Simulation summary

AlPt3Zr2 in R-3m by DFT-r2SCAN -> mean density of states in a window of roughly ±0.2 eV centred on E_F 1.005 states/eV per atom, isotropically averaged Drude plasma energy 3.390 eV, Drude plasma frequency for light polarized in the basal plane 3.236 eV, free-carrier plasma energy in the c direction 3.678 eV, product of resistivity and electron mean free path, averaged over directions 13.20 10⁻¹⁶ Ω m², product of resistivity and electron mean free path in the ab plane 13.66 10⁻¹⁶ Ω m²
Y2SiSe in R-3m by optB88-vdW -> mean density of states in a window of roughly ±0.2 eV centred on E_F 0.229 states/eV per atom, average Fermi velocity 4.636 10⁵ m/s
Pt2Pd2Mg in Immm by DFT-r2SCAN -> mean density of states in a window of roughly ±0.2 eV centred on E_F 0.889 states/eV per atom
Ir4Cu3 in R3 by DFT-r2SCAN -> mean density of states in a window of roughly ±0.2 eV centred on E_F 0.927 states/eV per atom
InSSc3 in Pm-3m by DFT-r2SCAN -> mean density of states in a window of roughly ±0.2 eV centred on E_F 0.521 states/eV per atom, isotropically averaged Drude plasma energy 2.878 eV, product of resistivity and electron mean free path, averaged over directions 23.10 10⁻¹⁶ Ω m²
Ba2Mg3Ge in R-3m by HISS -> mean density of states in a window of roughly ±0.2 eV centred on E_F 0.511 states/eV per atom
W2RhNi in Pmm2 by optB86b-vdW -> mean density of states in a window of roughly ±0.2 eV centred on E_F 0.681 states/eV per atom, average Fermi velocity 4.302 10⁵ m/s
CaCuGe2Mn in I-4m2 by mBEEF -> mean density of states in a window of roughly ±0.2 eV centred on E_F 0.288 states/eV per atom, spin polarization ratio near the Fermi energy 19.48 %, largest local magnetic moment (spin contribution) 3.820 μ_B